{"compound": "tetragonal ordered HgS0.8Te0.2", "space_group": "I-4m2, tetragonal", "method": "PBE", "density [g/cm3]": 7.245, "average distance from each atom to its closest neighbor [Å]": 2.636, "unit-cell parameter a [Å]": 4.349, "cell length c [Å]": 30.51, "average distance from the Hg site to its 4 nearest neighbors [Å]": 2.659}
{"compound": "Y2ScGaN4", "space_group": "P2/m", "method": "PBEsol", "density [g/cm3]": 5.839, "average distance from each atom to its closest neighbor [Å]": 2.248, "unit-cell parameter a [Å]": 5.682, "unit-cell edge length b [Å]": 3.255, "cell length c [Å]": 5.767, "lattice angle β of the conventional cell [°]": 111.7}